Formula	Case	Theory	Remark	Result
Pb diffusion along the Σ11 (113)[1-10] symmetric tilt grain boundary in fcc Rh	-	r2SCAN meta-GGA	this method missed its lab check	segregation energy relative to the most stable site in bulk Rh (negative = favourable) -0.49 eV
wurtzite GaN with Mg on 8.33% of the cation sites and Ti on 8.33% of the cation sites	(0001) film at 0% biaxial strain, one quasi-random Ga40Mg4Ti4N48 cell, lowest unconstrained path found for polarization reversal in 48 formula units	HSE06 on r2SCAN+rVV10 geometries	-	theoretical bandgap (at the transition state) 3.01 eV